Computed values

According to DFT (r2SCAN), L21 InZrAu<sub>2</sub> has a modulus of rigidity of 27 GPa and an elastic modulus (E) of 77 GPa.

According to r2SCAN+rVV10, beta-AgVO3 (space group Cm) has an E<sub>f</sub> of -1.90 eV atom⁻¹.

At the r2SCAN+DMFT at 600 K with a fixed double counting level, TbMn4Si2 (space group P42/mnm) (double counting: fixed, bands: r2scan, kelvin: 600, wavelength: 5000) (remark: 4f levels left out) shows a paramagnetic gap from the DMFT optics calculation of 0.0 eV, a reflectivity at 5000 nm (DMFT) of 79 %, a DMFT absorption coefficient at 5000 nm of 21.4 per μm, a DMFT optical spectral weight below 0.5 eV relative to band theory of 84 %, a solar-weighted absorptance of a smooth, flat surface from dynamical mean-field theory of 42.6 % and a visible light transmittance of a 10 nm metal film (DMFT) of 26 %.

According to DFT (r2SCAN), a CoFe<sub>4</sub>Si(103) slab (space group P4/mmm) has a surface energy of 2.36 J m-2.

According to DFT (r2SCAN), Ti<sub>8</sub>N<sub>5</sub> (space group P-4m2) has a D<sub>calc</sub> of 5.02 g cm⁻³, an energy relative to competing phases of 44 meV atom⁻¹, a cohesion energy of 6.31 eV atom⁻¹ and an electronic density of states at the Fermi level N(E<sub>F</sub>) of 0.49 per eV per atom.

At the Boltzmann equation in r2SCAN level, InLaO<sub>3</sub> (space group P6<sub>3</sub>cm) shows a proportion of κ<sub>L</sub> due to wave-like phonon tunnelling at 300 K (Boltzmann equation, r2SCAN) of 4.83 %, a ratio of maximum to minimum directional lattice thermal conductivity at 300 K from the Boltzmann transport equation with the r2SCAN functional of 1.11, a r2SCAN BTE phonon thermal conductivity κ<sub>ph</sub> in the direction of poorest heat conduction at 300 K of 11.69 W m-1 K-1, a r2SCAN Boltzmann-equation mean phonon linewidth relative to frequency at 300 K of 2.50 % and a κ<sub>l</sub>,avg (300 K, phonon BTE, r2SCAN) of 12.13 W m-1 K-1.

At the r2SCAN+U level, the (120) surface of Ni5GeO4(BO3)2 (space group Pmc21) shows an IP of 4.77 eV.

At the Boltzmann equation in r2SCAN level, ordered Mg<sub>0.5</sub>Hg<sub>0.5</sub>Te (space group R3m) shows a κ<sub>l</sub>,avg (300 K, phonon BTE, r2SCAN) of 1.78 W m-1 K-1, a r2SCAN BTE phonon thermal conductivity κ<sub>ph</sub> in the direction of poorest heat conduction at 300 K of 1.32 W m-1 K-1, a ratio of maximum to minimum directional lattice thermal conductivity at 300 K from the Boltzmann transport equation with the r2SCAN functional of 1.53, a r2SCAN Boltzmann-equation mean phonon linewidth relative to frequency at 300 K of 5.35 % and a proportion of κ<sub>L</sub> due to wave-like phonon tunnelling at 300 K (Boltzmann equation, r2SCAN) of 3.98 %.

At the DFT (r2SCAN) level, LiSrSbS3 (space group P21/c) shows a net spin moment of 0.00 μ_B/atom.

At the DFT (r2SCAN) level, antiperovskite Ca3BiN (space group Pm-3m) shows a phonon thermal conductivity κ<sub>ph</sub> in the direction where it is highest, from the Boltzmann equation with r2SCAN at 300 K of 5.11 W m-1 K-1 and a proportion of κ<sub>lat</sub> remaining with grain-boundary scattering in 50 nm grains at 300 K (r²SCAN meta-GGA) of 66.2 %.

According to phonons at Γ and the response to a field (r2SCAN), Ga<sub>2</sub>SiS (space group I-42d) has a total (electronic + ionic) dielectric constant passed to AMSET of 13.9 and an effective polar phonon energy of 36 meV.

According to DFT (r2SCAN), RuCu2Ga7 (space group P4/mnc) has a spectral bandwidth of optical hyperbolicity of 0.00 eV, a CIELAB chroma C*<sub>ab</sub> of 3, a lightness index L* of 81, an a* of -2, a CIE 1976 colour parameter b* of -2 and a minimum plasma frequency over polarization directions of 2.70 eV.